{"formula": "CoFe14Ni", "sg": "I4/mmm, tetragonal", "case": "+2% biaxial strain in the (001) plane, other dimensions held", "xc": "r²SCAN", "density of electronic states g(E) within roughly 0.4 eV on either side of the Fermi level [states/eV per atom]": 0.570, "near-EF spin polarization [%]": -48.61, "maximum atom-resolved spin moment [Bohr magnetons]": 2.760}
{"formula": "Be2Hg3Te5", "sg": "R-3m, rhombohedral", "xc": "SG4", "computed band gap Eg [eV]": 0.00}